We ran r2SCAN+rVV10 on monoclinic PTeS₃ (P2₁/c) and found that its volume per atom is 27 A^3/atom.

When tetragonal VNb₂O₆ (P4₂/mnm) is calculated with r2SCAN+U, the volume per atom is 12 A^3/atom.

We ran r2SCAN on a configurationally random alloy of Sc(Ru₀.₂₅Mn₀.₇₅)₂ (P6₃/mmc) and found that its volume per atom is 16 A^3/atom.

We ran r2SCAN on tetragonal Ni₂SrAs₂ (I4/mmm) and found that its volume per atom is 18 A^3/atom.

We ran r2SCAN on a configurationally random alloy of Sc₀.₇₅Mg₀.₂₅Ni₂Sn (Fm3̄m) and found that its volume per atom is 15 A^3/atom.

We ran r2SCAN on a random alloy of Ge0.5Ir0.5O2 (P42/mnm) (remark: Its Ir was calculated without spin, though such an ion may have a moment. In our three tests the state with spin was the lower, so these values may be a wrong state's) and found that its volume per atom is 10 A^3/atom.

When monoclinic YPbCsO₃ (P2₁/m) is calculated with r2SCAN+rVV10, the volume per atom is 20 A^3/atom.

When a configurationally random alloy of V₀.₆₂₅Sn₀.₃₇₅O₂ (Cmmm) is calculated with r2SCAN+U (remark: The cell didn't keep the structure that is given, since the atoms of one kind of site moved 0.21 Å together, so its values are those of a distorted form), the volume per atom is 11 A^3/atom.